Computed values

formula	system	theory	remark	most positive stable charge [e]
cubic TeZn	Pb substitutional on Zn	r2SCAN+rVV10 with HSE06 band edges	a charge may not be stable; a further charge may be stable	2